PuCs2O2F4 (C2/m, #12) by r2SCAN shifted to the HSE06 gap -> refractive index at 36° from [001] at a wavelength of 589 nm 1.55, refractive index n_b at 589 nm 1.57, 589 nm refractive index along an indicatrix axis inclined at 37° to a 1.74
ordered Sr0.5Ca0.5TcO4 (I-4, #82) by r2SCAN shifted to the HSE06 gap -> ordinary index n_o at 589 nm (E ⊥ c) 2.32, c-axis refractive index at 589 nm 2.35
AgScSnTe3 (P21/m) by r2SCAN+rVV10 shifted to the HSE06 gap -> refractive index n_b at 589 nm 5.11, 589 nm refractive index along an indicatrix axis inclined at 26° to a 5.23, refractive index at 11° from [001] at a wavelength of 589 nm 6.06
ZnLuRbSe3 (Cmcm, #63) by r2SCAN+rVV10 shifted to the HSE06 gap -> refractive index n along [100] at λ = 589 nm 2.47, refractive index n_b at 589 nm 2.33, c-axis refractive index at 589 nm 2.48
LaGdZn2Sb2O2 (P4mm) by r2SCAN shifted to the HSE06 gap -> ordinary index n_o at 589 nm (E ⊥ c) 3.82, c-axis refractive index at 589 nm 3.63
V3Pb2O9 (P1, #1) by r2SCAN+U shifted to the HSE06 gap -> 589 nm refractive index along an indicatrix axis inclined at 21° to a 2.26, refractive index at 49° from [001] at a wavelength of 589 nm 2.27, refractive index at 41° from [001] at a wavelength of 589 nm 2.31
In2MnBr6Cl2 (C2/m, #12) by r2SCAN+U+rVV10 shifted to the HSE06 gap -> refractive index n_b at 589 nm 1.89, refractive index at 22° from [001] at a wavelength of 589 nm 1.90, 589 nm refractive index along an indicatrix axis inclined at 17° to a 1.98
VSiO3 (C2/c) by r2SCAN+U shifted to the HSE06 gap -> refractive index n along [100] at λ = 589 nm 1.80, refractive index n_b at 589 nm 1.85, RI (λ = 589 nm, ⊥ ab plane) 1.89
Au4RbFrP2 (I-4m2, #119) by r2SCAN+rVV10 shifted to the HSE06 gap -> ordinary index n_o at 589 nm (E ⊥ c) 3.46, c-axis refractive index at 589 nm 4.91
C5H3BrO2 (P2_1/c, #14) by r2SCAN+rVV10 shifted to the HSE06 gap -> refractive index n for 589 nm light polarised nearly normal to the b–c plane 1.65, refractive index n_b at 589 nm 1.93, refractive index at 3° from [001] at a wavelength of 589 nm 2.02
YBaBO4 (P2_1/m, #11) by r2SCAN shifted to the HSE06 gap -> refractive index at 589 nm normal to the bc plane 1.88, refractive index n_b at 589 nm 1.88, c-axis refractive index at 589 nm 1.91
HoH2Br (R-3m) by r2SCAN+rVV10 shifted to the HSE06 gap -> ordinary index n_o at 589 nm (E ⊥ c) 2.50, c-axis refractive index at 589 nm 2.24
Np2FrO6 (P-1, #2) by r2SCAN shifted to the HSE06 gap -> 589 nm refractive index along an indicatrix axis inclined at 60° to a 1.98, refractive index at 36° from [001] at a wavelength of 589 nm 2.03, principal refractive index at 589 nm (47° from b) 2.06
IrK3O4 (I4/mmm, #139) by r2SCAN shifted to the HSE06 gap -> ordinary index n_o at 589 nm (E ⊥ c) 2.29, c-axis refractive index at 589 nm 1.62
Ga2Mg2Te2S3 (P-3m1, #164) by r2SCAN+rVV10 shifted to the HSE06 gap -> ordinary index n_o at 589 nm (E ⊥ c) 2.75, c-axis refractive index at 589 nm 2.67
Cs2TiI2Cl4 (I4/mmm) by r2SCAN+rVV10 shifted to the HSE06 gap -> ordinary index n_o at 589 nm (E ⊥ c) 2.15, c-axis refractive index at 589 nm 2.45
CeCd2MnO6 (P21/c) by r2SCAN+U shifted to the HSE06 gap -> refractive index at 16° from [001] at a wavelength of 589 nm 2.43, 589 nm refractive index along an indicatrix axis inclined at 19° to a 2.48, refractive index n_b at 589 nm 2.49
AuTlCl2F2 (C2/c, #15) by r2SCAN+rVV10 shifted to the HSE06 gap -> refractive index at 38° from [001] at a wavelength of 589 nm 2.03, 589 nm refractive index along an indicatrix axis inclined at 20° to a 2.11, refractive index n_b at 589 nm 2.18
C18H11BrCl2N2O (P-1, #2) by r2SCAN+rVV10 shifted to the HSE06 gap -> principal refractive index at 589 nm (54° from b) 1.76, refractive index at 9° from [001] at a wavelength of 589 nm 1.93, 589 nm refractive index along an indicatrix axis inclined at 28° to a 2.20
C17H16Cl2N2 (P-1) by r2SCAN+rVV10 shifted to the HSE06 gap -> 589 nm refractive index along an indicatrix axis inclined at 37° to a 1.81, refractive index at 39° from [001] at a wavelength of 589 nm 1.84, principal refractive index at 589 nm (28° from b) 1.97
NpTlSe2Cl (P2_1/m, #11) by r2SCAN+rVV10 shifted to the HSE06 gap -> refractive index at 4° from [001] at a wavelength of 589 nm 2.45, refractive index n for 589 nm light polarised nearly normal to the b–c plane 2.83, refractive index n_b at 589 nm 3.05
gallium oxychloride (Pmmn, #59) by r2SCAN+rVV10 shifted to the HSE06 gap -> refractive index n along [100] at λ = 589 nm 1.94, refractive index n_b at 589 nm 1.81, c-axis refractive index at 589 nm 1.90
Sr3Ir2O7 (P2/c) by r2SCAN shifted to the HSE06 gap -> c-axis refractive index at 589 nm 0.54, refractive index n_b at 589 nm 0.56, refractive index at 589 nm normal to the bc plane 2.43
C28H30N4O14S2 (P-1) by r2SCAN+rVV10 shifted to the HSE06 gap -> 589 nm refractive index along an indicatrix axis inclined at 46° to a 1.61, principal refractive index at 589 nm (34° from b) 1.78, refractive index at 25° from [001] at a wavelength of 589 nm 1.92
C22H12S2 (P1, #1) by r2SCAN+rVV10 shifted to the HSE06 gap -> refractive index n_b at 589 nm 1.92, 589 nm refractive index along an indicatrix axis inclined at 15° to a 2.14, refractive index at 18° from [001] at a wavelength of 589 nm 3.05
V3O5F (Pc, #7) by r2SCAN+U shifted to the HSE06 gap -> refractive index at 8° from [001] at a wavelength of 589 nm 2.73, refractive index n for 589 nm light polarised nearly normal to the b–c plane 3.24, refractive index n_b at 589 nm 3.28
K2CoO6H6 (R-3, #148) by r2SCAN+U shifted to the HSE06 gap -> ordinary index n_o at 589 nm (E ⊥ c) 1.87, c-axis refractive index at 589 nm 1.91
TlRuS2O8 (C2/m, #12) by r2SCAN shifted to the HSE06 gap -> refractive index n for 589 nm light polarised nearly normal to the b–c plane 1.80, refractive index at 6° from [001] at a wavelength of 589 nm 1.88, refractive index n_b at 589 nm 1.96
Pb3FeF9·H2O (P-1) by r2SCAN+U shifted to the HSE06 gap -> refractive index at 6° from [001] at a wavelength of 589 nm 1.77, 589 nm refractive index along an indicatrix axis inclined at 13° to a 1.78, principal refractive index at 589 nm (14° from b) 1.79
C26H36Cd2N2S6 (P-1, #2) by r2SCAN+rVV10 shifted to the HSE06 gap -> principal refractive index at 589 nm (48° from b) 1.75, 589 nm refractive index along an indicatrix axis inclined at 24° to a 1.95, refractive index at 17° from [001] at a wavelength of 589 nm 2.03
SrGaSnH (P3m1) by r2SCAN shifted to the HSE06 gap -> ordinary index n_o at 589 nm (E ⊥ c) 4.97, c-axis refractive index at 589 nm 3.96
MnK2GeSe4 (I-42m, #121) by r2SCAN+rVV10 shifted to the HSE06 gap -> ordinary index n_o at 589 nm (E ⊥ c) 2.34, c-axis refractive index at 589 nm 2.62